First-principles data

| compound | space group | system | method | remark | result |
|---|---|---|---|---|---|
| MgBe2N2 | P-3m1 | temperature: 300, carriers: holes, doping: 19 | r2SCAN | - | valence-band deformation potential 2.8 eV; high-frequency dielectric constant used as input to AMSET 4.4; static dielectric constant used in AMSET 11.6; effective polar-optical-phonon (POP) energy 94 meV; P-wave modulus (AMSET input) 441 GPa |
| TlCuBe2Te4 | I-42m | - | r2SCAN | - | net magnetic moment μ 0.00 μB/atom |
| Bi2ICl | C2/m | - | HSE06 | - | calculated band gap 1.00 eV |
| BaPb2S3 | I4/mmm | - | r2SCAN+rVV10 | - | D_calc 6.31 g cm⁻³; cohesive energy 4.19 eV per atom |
| cubic perovskite cesium tin fluoride | - | - | an independent-particle absorption spectrum (r2SCAN+rVV10, shifted to HSE06's gap) | - | Δn(589 nm) 0.000; optical constant n at 589 nm 2.09; calculated absorption onset relative to the band gap 0.01 eV |
| CaH12HfO12P6 | R-3 | - | r2SCAN | - | average volume per atom 12.5 Å^3/atom |
| Li4HfTe2I4 | P2/m | - | r2SCAN | - | electronic dielectric constant 5.99; minimum optical vibrational frequency 28 cm^-1; max. Gamma-point phonon frequency (incl. LO/TO splitting) 304 cm^-1; greatest of the three principal refractive indices 2.87; largest principal value of Z*(Hf) 9.49 e |
| Tl2Nb3S6 | R32 | - | r2SCAN+rVV10 | - | D_calc 6.16 g cm⁻³; E_compound − E_competing phases -4 meV per atom; cohesive energy 5.11 eV per atom; density of states at the Fermi level 0.27 per eV per atom |
| Na2O6SnTe | P21/c | - | r2SCAN | - | D_calc 5.65 g cm⁻³; E_compound − E_competing phases 43 meV per atom; cohesive energy 4.11 eV per atom |
| actinium iodide (AcI3) | P63/m | - | r2SCAN+rVV10 | - | D_calc 6.03 g cm⁻³; E_compound − E_competing phases -307 meV per atom; cohesive energy 3.89 eV per atom |
| LiSr3TaO6 | R-3c | - | r2SCAN, harmonic | - | first phonon band gap edge ratio from r2SCAN (upper/lower, 1 when there is no gap) 1.13; ω_max (r2SCAN) 754 cm^-1; lowest Γ-point optical phonon frequency (r2SCAN, negative if imaginary) 78 cm^-1; strontium phonon band centre ω_av (r2SCAN) 147 cm^-1; single-axis r.m.s. atomic displacement √⟨u²⟩ of Sr at T = 298 K (r2SCAN meta-GGA) 0.081 Å; single-axis r.m.s. atomic displacement √⟨u²⟩ of Sr at T = 0 K (r2SCAN meta-GGA) 0.0391 Å |
| Li2V8Au3H7 | I-4m2 | - | PBEsol | the magnetic order is undecided | highest magnetic moment on any atom 0.73 Bohr magnetons; magnetization 0.00 T; magnitude of the spin polarisation of the Fermi-level density of states 0.0 %; ferromagnetic stabilization energy relative to the lowest competing magnetic order -2 meV per magnetic atom |